First-principles data

Q: What does HSE12s give for Sc₄Li₂Al₃Ga (Amm2, orthorhombic)?
A: The V/N is 20 A^3/atom.

Q: What does DFT-PBEsol give for the neutral point defect Al_{Rh} (site 1 of 3) in La₂Rh₄Ga₃Al (P-4m2, tetragonal) (30 atoms per supercell, pure elements as reference)?
A: The defect formation enthalpy ΔHf is 1.1 eV.

Task: estimate the SevenNet-0 (machine-learned potential) result for MoWMnAl (F-43m, cubic).
Answer: V/N 15 A^3/atom

Task: estimate the MACE-MPA-0 (machine-learned potential) result for the (110) face of RuRh₂Co (P4/mmm, tetragonal) (7.5 Å thick film).
Answer: surface energy per unit area 2.4 J m⁻²

Task: estimate the DFT-PBEsol result for the neutral point defect V_{Pd} (site 2 of 5) in CrPd₁₄Te (P4/mmm, tetragonal) (periodic cell with 32 atoms).
Answer: electronic density of states near the Fermi level (within about 0.4 eV) 1.253 states/eV per atom, spin polarization near EF 18.19 % and highest spin magnetic moment among all atomic sites 3.046 μB

Q: What does DFT-PBEsol give for Ta₂WN₃ (P3, trigonal)?
A: The electronic density of states near the Fermi level (within about 0.4 eV) is 0.384 states/eV per atom.

Q: What does DFT-PBEsol give for the (100) surface of Ag3Te (I4/mmm) (6.4 Å film)?
A: The E_vac − EF is 4.6 eV.

Q: What does DFT-PBEsol give for V7Co6 (R-3m)?
A: The elastic stiffness constant C33 is 408.5 GPa, the elastic stiffness constant C44 is 104.0 GPa, the Poisson's ratio (Voigt–Reuss–Hill average) is 0.279, the aggregate compressional wave velocity VP is 7.292 km/s, the vt (polycrystal) is 4.040 km/s and the Debye temperature from elastic constants is 593.4 K.

Task: estimate the r2SCAN+rVV10 result for a vanadium substitutional on titanium in a sheet of HfTi₂Te₆ (1 of 8 replaced) (remark: doubtful: the moment doesn't fit the electron count, so bands are partly filled on this k-mesh).
Answer: total spin magnetic moment of the cell 2.694 μB and highest spin magnetic moment among all atomic sites 2.261 μB

Task: estimate the DFT-HSE06 result for tetragonal dichromium boride.
Answer: electronic density of states near the Fermi level (within about 0.4 eV) 0.428 states/eV per atom

Task: estimate the DFT-HSE06 result for the point defect Ta_{K} in rhombohedral perovskite potassium niobate (1 of 7 replaced) (remark: doubtful: it includes the strain energy of another functional's geometry).
Answer: substitutional energy 3.4 eV

Q: What does DFT-HSE06 give for the (11-20) face of La₃GeS₂ (P-3m1, trigonal) (10.6 Å thick film)?
A: The electronic density of states near the Fermi level (within about 0.2 eV) is 0.262 states/eV per atom.

Q: What does MACE-MPA-0 (machine-learned potential) give for the (010) face of CoPt₂Ni₃ (Cm, monoclinic) (5.3 Å thick film) (remark: doubtful: the cells may differ in a second way, such as a distortion that only some of them made, so their differences needn't come from the stated change)?
A: The surface energy per unit area is 2.0 J m⁻².

Q: What does DFT-HSE06 give for thallium triiodide (TlI₃) (Pnma, orthorhombic)?
A: The calculated lowest direct band-gap energy E_dir is 2.648 eV.

Task: estimate the WC result for a (0001) film of Mn2Ga2Sn (about 15 Å thick (on the ordered crystal's own axes), with Pb for the outermost Ga).
Answer: electronic density of states near the Fermi level (within about 0.2 eV) 0.710 states/eV per atom, spin polarization near EF -41.65 % and highest spin magnetic moment among all atomic sites 2.788 μB

Q: What does DFT-r2SCAN give for the (100) face of Np₂Ni₂In (P4/mbm, tetragonal) (10.5 Å thick film) (remark: not the ground state)?
A: The calculated energy gap is 0.0 eV.

Q: What does TM give for the (010) surface of Ag3SeF2 (Immm) (10.3 Å film)?
A: The E_vac − EF is 5.1 eV.

Q: What does r2SCAN+rVV10 give for the (11-20) face of CrIr (P-6m2, hexagonal) (4.0 Å thick film) (remark: doubtful: the cells may be in different spin or electronic states, so their differences needn't come from the stated change)?
A: The surface energy per unit area is 3.0 J m⁻².

Q: What does DFT-PBEsol give for BaCoGa6 (P4/mmm)?
A: The formation energy is -0.3 eV atom⁻¹.

Q: What does DFT-HSE06 give for the neutral point defect Nb_{Ta} in TiTaNbRu₃ (P4mm, tetragonal) (periodic cell with 24 atoms)?
A: The electronic density of states near the Fermi level (within about 0.4 eV) is 0.558 states/eV per atom.

Task: estimate the DFT-r2SCAN result for Pd substituting for Nb in NbS (P-3m1) (1 in 18).
Answer: cell length a 3.320 Å, lattice parameter c 6.591 Å, mean distance between the dopant and its 6 nearest neighbours 2.572 Å and relative change in mean atomic volume 0.962 %

Q: What does mBEEF give for BeZnTe₂ (Pmc2₁, orthorhombic)?
A: The electron effective mass m* is 0.33 m_0.

Task: estimate the PET-OMAD-S (machine-learned potential) result for Pd₄AgSn (C2/m, monoclinic).
Answer: lowest ω_opt(Γ) (< 0 if imaginary) 101.3 cm^-1

Task: estimate the DFT-r2SCAN result for BaCuSi (P2₁3, cubic).
Answer: formation energy -0.4 eV atom⁻¹

Task: estimate the PBE0 result for Ge₂Sb₄SeTe₇ (Pm, monoclinic) (remark: doubtful).
Answer: calculated widest DOS gap near the Fermi level EF 0.739 eV and calculated HOMO-LUMO energy gap ΔEHL 0.739 eV

Q: What does DFT-PBEsol give for GaAlSe₃ (R3c, rhombohedral)?
A: The calculated widest DOS gap near the Fermi level EF is 0.201 eV and the calculated HOMO-LUMO energy gap ΔEHL is 0.201 eV.

Q: What does PET-OMat-S (machine-learned potential) give for B₂Al₃In₃Sb₄As₄ (C2, monoclinic)?
A: The formation energy is 0.0 eV atom⁻¹.

Q: What does DFT-r2SCAN give for β-SrHN?
A: The V/N is 14 A^3/atom.

Q: What does HISS+SOC give for GaSBr (Pmn2₁, orthorhombic)?
A: The calculated energy gap is 3.9 eV.

Task: estimate the r2SCAN+D3(BJ) result for CdI2-type nickel dioxide (remark: doubtful).
Answer: calculated widest DOS gap near the Fermi level EF 1.313 eV and calculated HOMO-LUMO energy gap ΔEHL 1.313 eV

Task: estimate the DFT-r2SCAN result for the point defect Sc_{Y} in YNiAl₅ (P4/mmm, tetragonal) (1 of 4 replaced).
Answer: cell length a 4.180 Å, lattice parameter c 6.762 Å, mean distance between the dopant and its 12 nearest neighbours 2.912 Å and relative change in mean atomic volume -1.577 %

Q: What does WC give for the neutral point defect V_{N} (5-fold site) in ScHf₆N₈ (Fm-3m, cubic) (periodic cell with 60 atoms)?
A: The electronic density of states near the Fermi level (within about 0.4 eV) is 0.185 states/eV per atom.